Formula; Space group; Case; Functional; Result
calcium carbide-I; -; uniaxial strain ε = +1.5% along [110]; DFT (r2SCAN); "E_strain 1.059 meV atom⁻¹; uniaxial stress (tension positive) 1.490 GPa"
CuAu-ordered Ga0.5Al0.5N; P-4m2, no. 115; (001) in-plane biaxial strain of +1%; r²SCAN+rVV10; "E_strain 1.773 meV atom⁻¹; direction-averaged in-plane stress σ_ip (positive for tension) 2.675 GPa"
cubic boron phosphide; -; uniaxial strain ε = -3% along [111]; GFN1-xTB (tight binding); "E_strain 12.61 meV atom⁻¹; uniaxial stress (tension positive) -11.40 GPa"
zincblende indium phosphide; -; (111) in-plane biaxial strain of +2%; Vashishta (force field); "E_strain 7.960 meV atom⁻¹; direction-averaged in-plane stress σ_ip (positive for tension) 2.453 GPa"
hexagonal ordered Mg0.5Zn0.5O; P-6m2, no. 187; ε_biax = +2% in the (0001) plane, all other strains zero; PET-MAD-S 1.6 (machine-learned potential); "E_strain 8.658 meV atom⁻¹; direction-averaged in-plane stress σ_ip (positive for tension) 5.916 GPa"
trigonal ordered Ga0.5Al0.5P; P3m1, no. 156; (0001) in-plane biaxial strain of +2%; rev-vdW-DF2; "E_strain 9.253 meV atom⁻¹; direction-averaged in-plane stress σ_ip (positive for tension) 3.557 GPa"
wurtzite zinc sulfide; P6_3mc, no. 186; uniaxial strain ε = +1.6% along [0001]; SevenNet-0 (machine-learned potential); "E_strain 1.592 meV atom⁻¹; uniaxial stress (tension positive) 1.590 GPa"
rhombohedral GaBP2; R3m, no. 160; [0001]–[1-100] shear strain: +5.4%; PET-OMAD-S (machine-learned potential); "E_strain 7.854 meV atom⁻¹; shear stress 3.051 GPa"
tetragonal platinum(II) sulfide; -; uniaxial strain ε = +1% along [001]; DFT-PBE; "E_strain 1.006 meV atom⁻¹; uniaxial stress (tension positive) 1.675 GPa"
B2 cobalt aluminide; -; (001) in-plane biaxial strain of -0.5%; PET-OMAD-S (machine-learned potential); "E_strain 0.543 meV atom⁻¹; direction-averaged in-plane stress σ_ip (positive for tension) -1.513 GPa"
tetragonal Ca3BN3; P4/mmm, no. 123; (001) in-plane biaxial strain of -1.2%; SevenNet-l3i5 (machine-learned potential); "E_strain 2.013 meV atom⁻¹; direction-averaged in-plane stress σ_ip (positive for tension) -1.827 GPa"
delafossite CuRhO2; R-3m, no. 166; (0001) in-plane biaxial strain of +0.8%; optB88-vdW; "E_strain 0.977 meV atom⁻¹; direction-averaged in-plane stress σ_ip (positive for tension) 1.604 GPa"
TaGa3; I4/mmm; +2.4% biaxial strain in the (001) plane, other dimensions held; PET-MAD-S 1.6 (machine-learned potential); "E_strain 16.10 meV atom⁻¹; direction-averaged in-plane stress σ_ip (positive for tension) 6.504 GPa"
rhombohedral carbon (C); R-3m, no. 166; (0001) in-plane biaxial strain of -1%; r²SCAN+rVV10; "E_strain 7.424 meV atom⁻¹; direction-averaged in-plane stress σ_ip (positive for tension) -13.20 GPa"
TiSi2C3; I-4m2; +0.5% biaxial strain in the (001) plane; DFT-PBEsol; "E_strain 0.521 meV atom⁻¹; direction-averaged in-plane stress σ_ip (positive for tension) 1.660 GPa"
tetragonal ordered Sc0.5Al0.5N; P4/nmm, no. 129; (001) in-plane biaxial strain of +2.4%; PET-OMat-S (machine-learned potential); "E_strain 12.42 meV atom⁻¹; direction-averaged in-plane stress σ_ip (positive for tension) 7.689 GPa"